First-principles data

## amorphous mixed oxide of indium, gallium and zinc in the atomic proportions 1:2:1, 12 non-hydroxyl O atoms (those within 4 Å of the defect) at interstitial H (charge -1; as a hydroxyl; nearest metals Zn at 2.3 Å, Ga at 2.4 Å, Zn at 2.9 Å, In at 2.9 Å and Ga at 3.0 Å)
r²SCAN results
remark: not checked against measurements; a learned potential made the glass; metals trap two of the electrons, and in HSE06 such forms are almost never as stable as charge +1; includes a lasting rearrangement of the glass; without the cell's charged background, about 0.2 eV higher per unit of positive charge
mean initial-state O 1s binding-energy shift (relative to the same atoms without the defect): -0.02 eV

## a-InGaZnO4 (cooling rate 270 K/ps), 14 O atoms (those within 4 Å of the defect) at interstitial H (charge -1; as H on metal; nearest metals In at 1.8 Å, Zn at 2.0 Å, Zn at 2.5 Å, Ga at 3.2 Å and Zn at 3.2 Å)
r²SCAN results
remark: not checked against measurements; a learned potential made the glass; usually not the lowest form at this charge; includes a lasting rearrangement of the glass; without the cell's charged background, about 0.2 eV higher per unit of positive charge
mean initial-state O 1s binding-energy shift (relative to the same atoms without the defect): -0.25 eV

## amorphous In-Zn oxide (In:Zn = 1:2), 11 O atoms (those within 4 Å of the defect) at an O vacancy (charge +2; the missing O was bonded to 4 In; nearest metals In at 2.4 Å, In at 2.4 Å, In at 2.5 Å, In at 2.7 Å and Zn at 3.0 Å)
r²SCAN results
remark: not checked against measurements; a learned potential made the glass; the structure isn't a minimum in HSE06; without the cell's charged background, about 0.2 eV higher per unit of positive charge
mean initial-state O 1s binding-energy shift (relative to the same atoms without the defect): 0.03 eV

## lanthanum-doped HfO2/SiO2 on (001) silicon, model's 2 O atoms bonded to two Si and one La in the amorphous HfO2 in a stack
PBEsol on HSE06 geometries results
remark: atoms' shifts narrowly missed their lab check; one small model of the interface; includes this model's interface dipole
mean initial-state O 1s binding-energy shift (relative to the mean line inside the amorphous SiO2 on the channel's upper face): 0.21 eV
lowest initial-state O 1s binding-energy shift (relative to the mean line inside the amorphous SiO2 on the channel's upper face): 0.08 eV
highest initial-state O 1s binding-energy shift (relative to the mean line inside the amorphous SiO2 on the channel's upper face): 0.34 eV

## In-Ga-O in the amorphous phase (In:Ga at. ratio 1:2), 108 O atoms, no defects, quench #1
r²SCAN results
remark: not checked against measurements; a learned potential made the glass
mean initial-state O 1s binding-energy shift (of the 21 bonded to 3 Ga, relative to the mean of all): 0.06 eV
mean initial-state O 1s binding-energy shift (of the 19 bonded to 2 In and 1 Ga, relative to the mean of all): -0.24 eV
mean initial-state O 1s binding-energy shift (of the 18 bonded to 2 In and 2 Ga, relative to the mean of all): 0.10 eV
mean initial-state O 1s binding-energy shift (of the 4 bonded to 3 In and 1 Ga, relative to the mean of all): 0.18 eV
mean initial-state O 1s binding-energy shift (of the 36 bonded to 1 In and 2 Ga, relative to the mean of all): 0.00 eV
mean initial-state O 1s binding-energy shift (of the 9 bonded to 1 In and 3 Ga, relative to the mean of all): 0.08 eV

## SiO2 on relaxed Si0.25Ge0.75(001), model's 72 O atoms bonded to two Si in the amorphous SiO2 in a stack
PBEsol on HSE06 geometries results
remark: atoms' shifts narrowly missed their lab check; one small model of the interface; the alloy is an ordered stand-in
mean initial-state O 1s binding-energy shift (relative to the mean line inside the amorphous SiO2): -0.02 eV
lowest initial-state O 1s binding-energy shift (relative to the mean line inside the amorphous SiO2): -0.26 eV
highest initial-state O 1s binding-energy shift (relative to the mean line inside the amorphous SiO2): 0.26 eV

## amorphous In-Ga-Zn oxide (In:Ga:Zn = 1:1:4), 11 O atoms (those within 4 Å of the defect) at interstitial H (charge -1; as H on metal; nearest metals In at 1.8 Å, In at 2.0 Å, Zn at 3.0 Å, Zn at 3.0 Å and Zn at 3.2 Å)
r²SCAN results
remark: not checked against measurements; a learned potential made the glass; usually not the lowest form at this charge; includes a lasting rearrangement of the glass; without the cell's charged background, about 0.2 eV higher per unit of positive charge
mean initial-state O 1s binding-energy shift (relative to the same atoms without the defect): -0.11 eV

## HfO2 on Al2O3 (both amorphous), model's 3 O atoms bonded to two Al in the amorphous Al2O3 in a stack
PBEsol on HSE06 geometries results
remark: atoms' shifts narrowly missed their lab check; one small model of the interface; the band offset between the layers probably has the wrong sign
mean initial-state O 1s binding-energy shift (relative to the mean line inside the amorphous HfO2): -0.78 eV
lowest initial-state O 1s binding-energy shift (relative to the mean line inside the amorphous HfO2): -1.00 eV
highest initial-state O 1s binding-energy shift (relative to the mean line inside the amorphous HfO2): -0.49 eV